First-principles data

## Cu₂In₉N₈ [No. 119]
r²SCAN results
magnetic moment: 0.00 μB/atom

## Na₂BaS₄ [No. 140]
r2SCAN+rVV10 with independent particles and HSE06's gap results
spread of the onset of absorption between polarisations: 0.03 eV
electronic permittivity by independent particles: 4.21
limiting solar efficiency of a film 500 nm thick: 3.0 %
absorption coefficient at 589 nm: 0.00 per μm

## SrLaC₄ [No. 12]
r²SCAN results
contrast of the reflectance between polarisations at 633 nm: 46 points
mean ε2 of the transitions between bands from 800 to 2500 nm: 6.3
mean absorption of a small sphere in water from 700 to 1350 nm: 38.6 μm² per μm³
mean absorption of a small sphere in water from 400 to 700 nm: 11.8 μm² per μm³

## Y₃CN [No. 44], spin-orbit: if heavy
isotropic Eliashberg theory in r2SCAN results
superconducting temperature by isotropic Eliashberg theory in r2SCAN, with any correction for spin-orbit coupling: 0.0 K

## CuBeO₂ [No. 131]
r2SCAN+U results
bulk modulus: 194 GPa

## N₂S₄O₂ [No. 2]
r2SCAN+rVV10 results
density: 2.16 g/cm³
energy above competing phases: 298 meV/atom
cohesive energy: 3.56 eV/atom

## FeAl [No. 123]
r²SCAN results
density: 5.38 g/cm³
energy above competing phases: -11 meV/atom
cohesive energy: 4.38 eV/atom
states at Fermi level: 0.23 per eV per atom
expt.: FeAl (Pm-3m): density = 5.56 g/cm³

## Ba₂Hg(BO₃)₂ [No. 61]
r2SCAN0 results
calculated band gap: 5.38 eV

## Hf3V [Cmcm]
r²SCAN results
spin polarisation of the current, negative for the minority spin: 0.00 %
lowest plasma frequency of any direction: 1.62 eV
highest plasma frequency of any direction: 2.40 eV
resistivity times mean free path: 30.6 10⁻¹⁶ Ω m²
resistivity times mean free path, along the best axis: 24.1 10⁻¹⁶ Ω m²
resistivity times mean free path, along the worst axis: 50.4 10⁻¹⁶ Ω m²

## AlF₃ [No. 204]
DD-RSH-CAM results
calculated band gap: 15.48 eV
expt.: AlF3 (R-3c): band gap = 11.0 eV (approximate value)

## Gd₂CuTiO₆ [No. 26]
r2SCAN+U, with HSE06's ε∞ results
static dielectric constant: 16.4

## FeCoGe2 [P21]
r²SCAN results
largest atomic moment: 1.95 μB
magnetisation: 0.00 T
size of the spin polarisation at Fermi level: 0.00 %
lead of parallel spins over the best other order: -27 meV per magnetic atom